DFT results

According to r²SCAN, Pb3SrTa2O9 in P63/m has a ΔHf of -2.39 eV per atom.
According to r²SCAN, LiCuGa2Se4 in I-4 has a ΔHf of -0.81 eV per atom.
According to HSE06, Nb₆CN₅ in No. 162 has a ΔHf of -1.16 eV per atom.
At the RPA@r2SCAN level, ZnHfN₂ in No. 166 shows a ΔHf of -0.96 eV per atom.
At the HSE06 level, Cs2YbCl4 in I4/mmm shows a ΔHf of -2.32 eV per atom.
At the r²SCAN level, VP₂ in No. 12 shows a ΔHf of -0.65 eV per atom.
According to PET-MAD-S 1.6 (machine-learned potential), Ba₄Cd₂Sb₃P in No. 8 has a ΔHf of -1.07 eV per atom.
According to HSE06, Ni₃Si in No. 221 (remark: doubtful: it includes the strain energy of another functional's geometry) has a ΔHf of -0.40 eV per atom. Experimentally, it has a formation enthalpy of -35.5 kcal/mol (β', cubic).
According to rev-vdW-DF2, Sn₅Si in No. 189 has a ΔHf of 0.26 eV per atom.
According to optB86b-vdW, In₂BiS in No. 166 has a ΔHf of -0.20 eV per atom.
According to rVV10, AuS₂Cl in No. 20 has a ΔHf of -0.27 eV per atom.
At the r²SCAN level, ScGeTe in No. 129 (remark: doubtful: it includes the strain energy of another functional's geometry) shows a ΔHf of -0.86 eV per atom.
At the SCAN level, LaNi₂P₂ in No. 139 (remark: doubtful: it includes the strain energy of another functional's geometry) shows a ΔHf of -1.05 eV per atom.
At the LDA+SOC level, Fr2PI3Br2 in Cm (remark: doubtful: it includes the strain energy of another functional's geometry) shows a ΔHf of -1.14 eV per atom.
According to HSE06, FrLuTe₂ in No. 194 has a ΔHf of -1.50 eV per atom.
At the optB88-vdW level, Ag₂GaBTeSe₃ in No. 1 (remark: doubtful: it includes the strain energy of another functional's geometry) shows a ΔHf of -0.17 eV per atom.
At the SevenNet-0 (machine-learned potential) level, Ir2Co5NiGe4 in Fmm2 shows a ΔHf of -0.18 eV per atom.
At the MS-PBEl level, Hf₄AgZnN₂ in No. 187 shows a ΔHf of -0.89 eV per atom.
According to r2SCAN+D3(BJ)-ATM, ScAlO₃ in No. 167 has a ΔHf of -3.52 eV per atom.
According to LDA, Pd₇In in No. 225 has a ΔHf of -0.24 eV per atom.
According to PBEsol, Nb₄Ru in No. 166 has a ΔHf of -0.18 eV per atom.
According to r²SCAN, SrCaNCl in No. 186 has a ΔHf of -1.73 eV per atom.
At the RPA@r2SCAN level, Hf₂H₄SeS₃ in No. 8 shows a ΔHf of -1.02 eV per atom.
At the HSE06+D3(BJ) level, TaWTi₂S₈ in No. 156 shows a ΔHf of -1.27 eV per atom.